Computed values

With optB88-vdW, we obtain for La4Y4BiSb3 in I4mm (remark: doubtful: it includes the strain energy of another functional's geometry) an excess enthalpy over a mechanical mixture of P4/nmm LaYBi and P4/nmm LaYSb of 1.365 meV per atom.
Calculations on tetragonal La₄Y₄Bi₃Sb in I4mm with optB88-vdW (remark: doubtful: it includes the strain energy of another functional's geometry) yield an excess enthalpy over a mechanical mixture of P4/nmm LaYBi and P4/nmm LaYSb of 1.347 meV per atom.